We ran r2SCAN-D4/SMD//B3LYP-D4 on the cleavage of the Si–O bond in the Ti silicate model cluster SiF3-OTi(OH)3 by aqueous HF (3 additional explicit water molecules, 1 M etchant, associative mechanism) (remark: this method missed its lab check; includes the metal's uptake of water; the metal may hold too few waters; forms with a further bridge, which can be much lower, were left out) and found that its Gibbs free energy of association of the separated reactants into the reactant complex at 25 °C is 7.1 kJ mol⁻¹, its ΔG_TS1 relative to the sum of the isolated reactants (Si–F bond making, T = 25 °C) is 7.9 kJ mol⁻¹, its ΔG of the first intermediate (adduct) vs. separated reactants at 25 °C is -21.7 kJ mol⁻¹, its G(TS2, 2 H transfers) − G(separated reactants) at 25 °C is 20.8 kJ mol⁻¹, its Gibbs energy ΔG of the 2nd intermediate (addition complex) relative to the infinitely separated reactants at 25 °C is 3.5 kJ mol⁻¹ and its Gibbs energy ΔG of transition state 3 (silicon–oxygen bond formation) at 25 °C with respect to the reactants at infinite separation is 6.0 kJ mol⁻¹.
When an Al atom (in C4H10AlO; bonded to O and C, and to 2 O of the surface) of the adsorbed product of the step O-AlEt2* + H2O2 → O-AlEt(OEt)* + H2O (earlier: AlEt3 monomer binds at O-H and loses Et as C2H6) on (0001)-oriented α-Al2O3 with its surface hydroxylated to 15.3 bridging OH per nm² (at a coverage of 0.73/nm²) is calculated with PBEsol ΔSCF on r2SCAN+rVV10 geometries (remark: not checked against measurements; the product may have lower forms), the binding-energy shift of the Al 2p3/2 photoelectron peak relative to the Al site with 3 Al–C bonds in the gas-phase AlEt3 precursor is -1.61 eV.
We ran DFT-HSE06 on lanthanum substituting for hafnium next to a vacancy on the oxygen sublattice in HfZrO4 (space group Pc) (polar orthorhombic phase, Hf and Zr in alternate (001) planes, charge -2, spin 1/2, on the O site with 2 Hf and 1 Zr at a mean 2.11 Å, about C1 symmetry, nucleus: Zr with 7 O at 2.04 to 2.33 Å, 6.19 Å from the atom with the most spin) (remark: hardly checked against measurements for such a metal; the orbital term is left out, and may be large; the isotropic part lacks core polarization) and found that its Zr-91 spin-dipolar hyperfine constant A_dip (A∥ = A_iso + 2A_dip) is -3.26 MHz.
We ran LAK ΔSCF on r2SCAN geometries on a Zn atom (neighbours O at 2.02, 2.04, 2.10, 2.11 and 2.13 Å; nearest metal Zn at 2.82 Å) in amorphous In-Zn-O with In:Zn = 1:3 (pristine, quenched model 5) (remark: not checked against measurements; a learned potential made the glass) and found that its Zn 2p BE shift vs. mean Zn BE of the defect-free film is 0.04 eV.
We ran r2SCAN+rVV10 on one Ar atom in GeO2 with an amorphous structure (lowest-energy site in one cell, centered 3.15 Å from the nearest atom of the pristine glass, shortest contact Ar–O 3.17 Å) (remark: not checked against measurements; a learned potential made the glass) and found that its dissolution energy (referenced to the free gas, negative if favorable) is -0.24 eV and its E_sol(with ZPE) − E_sol(without ZPE) is 0.01 eV.
We ran RPBE//r2SCAN+rVV10 on the etch reaction SnF4(s) + en(g) → SnF4(en)(g) (en = ethylenediamine) of bulk SnF4 (space group I4/mmm) (remark: only r2SCAN+rVV10 has a lab check's verdict) and found that its ΔE_rxn per atom removed (overall reaction) is -1.28 eV.
We ran PBEsol on r2SCAN geometries on a lattice Ga atom given an initial recoil energy in GaP (space group F-43m) (single 17.2 eV recoil along [-1 -0.72 0.65] in a 144-atom cell at 0 K, 4-fold P coordination, launched 11° from the vector to a bonded neighbour, initial line of flight passing 0.5 Å from the P atom 2.3 Å ahead) (remark: not checked against measurements) and found that its E_stored (relaxed defect configuration) is 2.62 eV.
We ran DFT-r2SCAN on Zr on Nb's site in amorphous NbN (mean over sites) (remark: not checked against measurements; a learned potential made the glass) and found that its substitutional defect formation energy (bulk Zr and bulk Nb reservoirs) is -1.07 eV.
When an isolated Al adatom on Al(111) with in-surface Bi at a concentration of 1/4 ML is calculated with DFT-PBEsol (remark: not checked against measurements; the adatom is metastable, as it's lower once it enters or rearranges the surface; it may sink or react before it hops; the added element's arrangement is assumed), the activation barrier for atomic exchange between the adatom and the surface layer is 0.396 eV.
We ran DFT-r2SCAN on Cl interstitial near the amorphous HfO2/amorphous In3GaZn2O8 interface (0.3 Å past interface 2 into the amorphous In3GaZn2O8, for q = +1 bound to 1 O + 1 Zn, for q = -1 bound to 2 Hf + 1 Zn) (remark: one site in one model; a metastable level in HSE06; the glass itself may hold the carrier; includes a wider rearrangement of the stack; the defect moves or rebonds away from this site; not converged with the cell's size; the same calculation in HSE06 missed its lab check) and found that its (0/-1) charge transition level above the a-In3GaZn2O8 VBM is 0.10 eV.
When the etch step (*O)3SiF + HF(g) + NH3(g) → (*O)2SiF2 + *OH + NH3(g) (HF breaking the Si-O back bond, with NH3 as the proton's relay) on α-cristobalite SiO2(101) with 4.9 single silanols per nm² (1.63 nm² cell) is calculated with ωB97M-V//r2SCAN+rVV10 (remark: not checked against measurements; a better way to the gas may need less), the energy of the desorbed gaseous product relative to its adsorbed state is 0.60 eV.
When the aqueous cleavage of the Sn-O bond of Sn(OH)3-OSn(OH)2CH3 (a cluster model of a tin-oxo resist) by HF2⁻ (3 further explicit waters, etchant at 1 mol/L, a path on which the metal first binds the new group) is calculated with r2SCAN-D4/SMD//B3LYP-D4 (remark: this method missed its lab check; the metal has fewer neighbors than in many solids, so may react far more easily than its film; the metal may hold too few waters; ωB97M-V's barriers on metals are below measured ones; forms with a further bridge, which can be much lower, were left out), the overall free-energy barrier ΔG‡ (25 °C, largest climb from the reactants or any earlier minimum) is 43.8 kJ mol⁻¹ and the per-bond log10 TST rate (rate in s⁻¹) for 1 M etchant at T = 25 °C is 5.1.
When Al on Zr's site next to Ca on Zr's site in monoclinic ZrO2 (space group P21/c) (charge -3) is calculated with DFT-r2SCAN (remark: such values missed their lab check, which had only other elements), the Zr 3d binding energy shift relative to defect-free bulk in the initial-state approximation (single atom 2.8 Å from the defect centre) is -0.93 eV and the Zr 3d binding energy shift relative to defect-free bulk in the initial-state approximation (single atom 3.0 Å from the defect centre) is -0.55 eV.
We ran one-shot HSE06 on r2SCAN+rVV10 orbitals and geometries on an unsupported 8-cation-layer HfO2 (-101) slab cleaved from the monoclinic P21/c phase (3 NH3 adsorbed on each surface per 35 Å² cell) (remark: not checked against measurements; some molecules are loosely bound and turn easily; sensitive to the arrangement of H; the k-mesh can miss a band edge) and found that its electron affinity from the bulk CBM, averaged over both surfaces is -0.30 eV.
We ran DD-r2SCAN on rhodium at an interstitial site in ZB GaAs (net spin moment: 2 μB for charge +1, 1 μB for charge 0) (remark: such barriers missed their lab check, and real ones can be far lower) and found that its Marcus activation energy for electron capture by the defect in charge state +1 is 0.16 eV and its activation barrier for capture of a hole at charge 0, Marcus model is 0.50 eV.
When the reactant complex of the gas-phase silylation Ni(tmeda)Cl2 + SiHCl3 → Ni(SiCl3)(tmeda)Cl + HCl (triplet; tmeda: tetramethylethylenediamine) is calculated with r2SCAN-D4//ωB97X-D3(BJ) (remark: not checked against measurements), the enthalpy change from the free reactants at 298 K is -19.3 kJ mol⁻¹.
We ran HSE06 ΔSCF on r2SCAN+rVV10 geometries on a C atom (in CH3O; bonded to 3 H and O) of the adsorbed product of the step MeOH → OMe* + H* (MeOH dissociates at a bond to H) on clean InP(110) surface (at a coverage of 0.68/nm²) (remark: its lab check passed, but had no case like this; the product may have lower forms) and found that its C 1s core-level binding energy (CLBE, from the surface's pre-adsorption vacuum level, aligned to one measured peak) is 289.94 eV.
When a C atom (bonded to 3 H and C; one of 2 alike) of intact adsorbed Et2S on clean Cu(111) (at a coverage of 1.14/nm²) is calculated with r2SCAN ΔSCF on r2SCAN+rVV10 geometries (remark: not checked against measurements), the initial-state part of the C 1s shift (relative to C bonded to 3 H and C in gaseous Et2S, after adding the adsorbate-free surface's work function) is 1.48 eV.
When CH3CH2I on Ru(0001) with 9.8 preadsorbed CO per nm² (in-plane cell area 1.02 nm²) is calculated with rev-vdW-DF2, the nearest-neighbour I_ads–Ru_surf distance is 2.73 Å, the longest C-H bond length in the adsorbate is 1.10 Å, the C–C bond distance in the adsorbate is 1.50 Å and the C–I bond length in the adsorbate is 2.26 Å.
We ran ωB97X-V on the TS for the homogeneous vapor-phase exchange of ligands that converts MoBr4 and Al(CH3)3 into Mo(CH3)Br3 and Al(CH3)2Br (S = 1 pathway, step 2 of 2) and found that its imaginary frequency ν‡ (absolute value) is 58 cm-1, its bond length d_Mo–Al of the additional bond between the two reacting species is 2.92 Å, its bond order (Mayer) of the additional Mo···Al bonding interaction between the reactants is 0.14, its Hirshfeld group charge Q of the atoms originating from the first reactant is -0.09 e and its net spin population on the first reactant fragment is 1.96.
When acid hydrolysis of the Si–N bond in the silicon nitride cluster model SiF3-NHSiH3 by H3O⁺ in aqueous solution (without additional explicit water molecules, etchant 1 mol L⁻¹, associative route) is calculated with PBE0-D3(BJ)/SMD//B3LYP-D4 (remark: this method missed its lab check; the change with temperature is unreliable; with so few waters the barrier may be far off; ωB97M-V's Si-N barriers are far below those from measured etch rates), the per-bond log10 TST rate (rate in s⁻¹) for 1 M etchant at T = 80 °C is -0.6 and the per-bond log10 TST rate (rate in s⁻¹) for 1 M etchant at T = 160 °C is 1.8.
We ran r2SCAN+rVV10//rev-vdW-DF2 on the reaction RuF5* + Al* → RuF4* + AlF* on Al-terminated RuAl(100) precovered with 14.9 Al per nm² (1.07 nm² cell) (remark: the same calculation in rev-vdW-DF2 missed its lab check on clean surfaces' barriers; the surface itself rearranges; it may split as it lands; the layer is metastable; the barrier may be too low, as DFT didn't follow the whole path; further bonds break past the saddle) and found that its activation energy relative to the separately adsorbed reactants is 0.65 eV.
When an adatom of In on free-standing monolayer 1T-PtS2 is calculated with r2SCAN+rVV10 (remark: depends on the cell's size; such values missed their lab check), the (0/−1) defect level above the top of the valence band is 2.33 eV, the (0/−1) defect level below the bottom of the conduction band is -0.26 eV and the vacuum-referenced (0/-1) charge transition level is -4.35 eV.
When an O atom (neighbours Ga at 1.86 Å (which has 4 O), In at 2.10 Å (5 O), In at 2.14 Å (6 O)) in amorphous In-Ga oxide (In:Ga = 2:1) (defect-free, quenched sample 8, 1 eV broadening, energy scale calibrated to ZnO's measured peak) is calculated with LAK with a full core hole on r2SCAN geometries (remark: not checked against measurements; a learned potential made the glass), the oxygen K-edge photoabsorption cross section at peak 1 of 2 is 1.14 Mb and the O K-edge absorption cross section at the 2nd of 2 peaks is 0.75 Mb.
We ran LAK on r2SCAN geometries on heavily calcium-doped InAs (F-43m, 1.1×10²¹ dopant atoms/cm³ on 6.25% of the indium sites) (neutral dopants in a periodic supercell, lattice constants fixed at the undoped r2SCAN+rVV10 values, without SOC) (remark: not checked against measurements) and found that its band velocity at the Fermi surface normalized to the undoped band's (corrected for the dopant array's band folding) is 0.76, its Fermi-surface spectral weight of the unfolded band is 82 %, its site-projected band weight on Ca (Fermi surface) is 3.6 % and its projected weight of the undoped band on the atom to be replaced, at the Fermi surface is 1.7 %.
We ran r2SCAN with HSE06 band edges on Cd on B's site in BN (space group F-43m) (with the pure elements as reservoirs) (remark: not converged with the cell's size; not checked against measurements) and found that its formation energy (EF = Eg/2) is 11.32 eV and its thermodynamically stable charge state at EF = E_VBM + Eg/2 is -1 e.
When the second transition state in the aqueous cleavage of the Si-O bond of Si(OH)F2-OSiH3 (a cluster model of SiO2) by acid hydrolysis with H3O⁺ (no further explicit waters, etchant at 1 mol/L, associative path; at this point: Si-O breaks and H transfer) is calculated with B3LYP-D4/C-PCM, the Si-O bond distance (bond to the leaving group) is 2.588 Å and the imaginary frequency (absolute value) is 125 cm-1.
We ran harmonic transition-state theory on rev-vdW-DF2 on HBr(ad) → Br(ad) + H(ad) on the Al-terminated D0₂₃ ZrAl3(110) slab (remark: this method missed its lab check on barriers) and found that its log10(k1/s⁻¹), forward step, T = 200 °C is 12.3, its log10(k1/s⁻¹), forward step, T = 300 °C is 12.3, its log10(k1/s⁻¹), forward step, T = 400 °C is 12.3, its log10 kb (s⁻¹ per site, unit coverages) at 300 °C is -3.4 and its log10 of the reactive uptake coefficient per gas-surface collision at T = 300 °C is -0.1.
We ran r2SCAN+rVV10 on P42/nmc-phase HfO2 with 3.12% Al and 3.12% Sc cation substitution, compensated by vacancies on 1.56% of the O sites (fully relaxed Hf30AlScO63 supercell, one special quasi-random structure) (remark: the tetragonal cell is distorted, and is tetragonal only on average) and found that its average bond length of O is 2.117 Å.
We ran r2SCAN+rVV10 on rev-vdW-DF2 geometries on an ordered monolayer of the amine C4H11N (R-NH2 → RNH2*, R = butyl) on uncoated beta-Ga2O3(010) (3-molecule cell, 4.37 molecules/nm²) (remark: not checked against measurements; the uncoated surface has a lower, rebuilt form; includes a rearrangement of the surface) and found that its monolayer formation energy per molecule from the uncoated substrate and the vapor (negative values favorable) is -2.00 eV.
When the reaction cyclo[C(CH3)(NCH3)N(CH3)SiH]* → SiHC(CH3)(NCH3)2* on Co(0001) is calculated with optB88-vdW//rev-vdW-DF2 (remark: the same calculation in rev-vdW-DF2 missed its lab check; the barrier may be far too high, as the path may not begin at the reactant's lowest pose; only an estimate, as no saddle converged), the activation energy (Ea) relative to the adsorbed reactant state is 2.60 eV.
When boron substituting for gallium next to beryllium substituting for gallium in alpha-GaN (charge 0, spin 1/2, about Cs symmetry, nucleus: Be with 3 N at 1.70 to 1.71 Å, part of the defect, 2.83 Å from the atom with the most spin) is calculated with DFT-HSE06, the smallest-magnitude principal ⁹Be hyperfine value is -0.29 MHz, the middle in absolute value of the three ⁹Be principal hyperfine couplings is 1.11 MHz and the principal hyperfine value of Be-9, largest in magnitude is 1.17 MHz.